Calculated properties

- SrCa2Ir [Cmcm]: GGA-PBEsol density of states within about 0.4 eV of the Fermi energy 0.513 states/eV per atom
- SrBe2N2 [I4/mcm], (100) surface, 11.2 Å film: TASK electron affinity 1.44 eV
- tetragonal AlHfNbO₆ (aluminum hafnium niobium oxide) [P4₂nm, #102], (100) slab, film 9.3 angstroms in thickness: r²SCAN+rVV10 calculated smallest direct gap 3.164 eV
- rhombohedral Ga₇P₆Sb [R3m, #160], Sb_Ga⁰ center (site 4 of 7), 42-atom cell, chemical potentials of the pure elements: r²SCAN formation energy E_f 3.18 eV
- tetragonal HfZr₃CN₃ [P4mm, #99], Pb_Zr center (next to 6 N), 1/12 substitution: HSE06 density of states within about 0.4 eV of the Fermi energy 0.228 states/eV per atom
- cubic Ra₂CaWO₆ (radium calcium tungsten oxide) [Fm-3m, #225], (110) slab, film 12.0 angstroms in thickness: HSE06 calculated smallest direct gap 3.772 eV
- tetragonal Na₂MnSiSe₄ [P-4, #81], Mn_Na⁰ center (site 3 of 3), 32-atom supercell: r²SCAN average displacement of first-nearest-neighbor atoms away from the defect site -0.219 angstrom, maximum atomic displacement in the host lattice 0.278 angstrom
- monoclinic RhTeBr [C2/m, #12], nanosheet, N = 2 layers: rVV10 conduction-band effective mass 0.32 m0
- 9R-BaGeO3 [R-3m]: LDA harmonic average of the effective mass of holes over crystal directions 1.598 m0
- rhombohedral KAg₃ZrSe₃S [R3m, #160]: LAK mean atomic volume 30.9 Å³ per atom
- TaSi2C3 [P3m1], (11-20) surface, 7.0 Å film: r²SCAN nearest-neighbor distance averaged over all atoms 1.794 angstrom, vertical distance between the film's topmost and bottommost nuclei 5.895 angstrom, shortest interatomic distance 1.379 angstrom
- tetragonal PtNi₁₂Sb₃ (platinum nickel antimonide) [P4/mmm, #123]: vdW-DF3-opt2 density of states within about 0.4 eV of the Fermi energy 1.167 states/eV per atom